Compound  Space group  System  Method  Remark  Result
hydroxylated monoclinic HfO2 (-111) facet with 2.3 terminal OH and 2.3 μ-OH groups per nm²  -  Br atom (in Br3Hf; bonded to Hf, and to Hf of the surface; one of 2 alike) of reacted HfBr4 (split into Br3Hf (on Hf and O) and Br (on Hf)), adsorbed at an areal density of 0.76/nm²  PBEsol ΔSCF on r2SCAN+rVV10 geometries  not checked against measurements; other products may be lower  Br 3d5/2 BE shift (reference: Br attached to Hf in HfBr4 vapor) -1.97 eV
gaseous Al(OiPr)  -  name: isopropoxoaluminium  ωB97M-V//ωB97X-D3(BJ)  -  multiplicity of the most stable spin state 1
polar orthorhombic (Pca21) ZrO2 with Sr on 3.12% of the cation sites and compensating vacancies on 1.56% of the O sites  -  (001) film at -3% biaxial strain, one quasi-random Zr31SrO63 cell, single domain, axis 1 the long one and 3 along the polarization as counted from fluorite  LDA  not checked against measurements; functionals disagree widely  piezoelectric stress coefficient e33 -1.05 C m⁻²
Sn adatom on a freestanding 2H-WSe2 monolayer  -  -  HSE06  not checked against measurements  formation energy in the 0 charge state from α-Sn 2.55 eV
short-circuited metal-ferroelectric-metal capacitor of P4mm BaTiO3(001) with LaO-terminated LaNiO3(001) as the metal  -  ferroelectric thickness 17 cation layers, TiO2 terminal planes, cubic perovskite LaNiO3 contacts strained to match the film, ideally abrupt interfaces, one domain  spin-polarized r2SCAN+rVV10 on geometries relaxed without spin  the same calculation in r2SCAN+rVV10 missed its lab check; carriers spilled into the film in r2SCAN+rVV10, so barriers and fields reflect a pinned band edge, not the interface; includes any change in the interface's bonding  electron barrier change ΔΦ_n upon polarization switching (away from the electrode minus toward it) 0.69 eV
atomic N surface species on the Si-terminated (111) face of CoSi2  -  -  rev-vdW-DF2  this method missed its lab check; the surface itself rearranges  ΔE_form (ref. NH3(g) and H2(g)) 1.24 eV
Si dangling bond back-bonded to two Si and one O near the SiO2/Si(001) interface  -  1.2 Å into the Si from interface 1, total charge 0, reaction: Si• + HF → Si-F + H  HISS + transition-state theory with a kT/h prefactor  one path at one site in one model; the released atom ends up bonded, not free; not checked against measurements  log10 of the ZPE-corrected forward rate constant in s⁻¹ at 125 °C 2.1; log10 of the ZPE-corrected forward rate constant in s⁻¹ at 400 °C 6.7; log10 of the ZPE-corrected reverse rate constant in s⁻¹ at 125 °C -12.0; log10 of the ZPE-corrected reverse rate constant in s⁻¹ at 400 °C -1.6
bare Ru(0001)  -  reaction Ta(NtBu)(NMe2)3 → Ta(NMe2)3* + NtBu* (Ta(NtBu)(NMe2)3 = (tert-butylimido)tris(dimethylamido)tantalum), 1.01 nm² cell, gas at 10 Pa  transition-state theory on r2SCAN+rVV10  this method missed its lab check on sticking probabilities; crowded by its periodic images; the product can fall back, so it assumes a further step that takes 1 s; with estimated vibrations  log₁₀ of the net reaction rate per surface site (s⁻¹) at 150 °C, side reactions ignored -1.0; log₁₀ of the net reaction rate per surface site (s⁻¹) at 250 °C, side reactions ignored -0.6; log₁₀ of the net reaction rate per surface site (s⁻¹) at 350 °C, side reactions ignored -0.3; log₁₀ of the net reaction rate per surface site (s⁻¹) at 450 °C, side reactions ignored -0.2
gas-phase reaction TaHCl4 → TaCl4 + H  -  -  a collision-limit estimate on CCSD(T)//PBE0-D3(BJ)  not checked against measurements  log10 of an upper bound on the high-pressure rate constant in s⁻¹ at 200 °C -10.6; log10 of an upper bound on the high-pressure rate constant in s⁻¹ at 300 °C -5.8; log10 of an upper bound on the high-pressure rate constant in s⁻¹ at 400 °C -2.5
Al3Ni  Pnma  jump of one host Al atom into a neighboring Al vacancy, 2.73 Å jump with fractional vector 0.16, 0.11, 0.5, from the 8d Al site to an equivalent one  RPBE  not checked against measurements  migration barrier 0.31 eV
Ta2O5 (amorphous, 4.7 surface OH per nm²)  -  surface O atom (bonded to Ta, and to Al of the adsorbate; 1.2 Å below the adsorbate-free surface's top heavy atom) beside the adsorbed product of the step O-H* + AlMe3 → O-AlMe2* + CH4, adsorbed at an areal density of 0.79/nm²  HSE06 ΔSCF on r2SCAN+rVV10 geometries  its lab check passed, but had no case like this; one small patch, and a learned potential made the glass; the surface is metastable, as it has a lower form; the product may have lower forms  O 1s core-level binding energy (CLBE, from the surface's pre-adsorption vacuum level, aligned to one measured peak) 534.62 eV; ΔE_B(O 1s) relative to the substrate line -0.69 eV
the gas-phase dissociative electron attachment e⁻ + C3H8 → C2H5 + CH3⁻  -  parent molecule: propane  CCSD(T)//ωB97X-D3(BJ)  not checked against measurements  thermodynamic threshold energy at 0 K 3.69 eV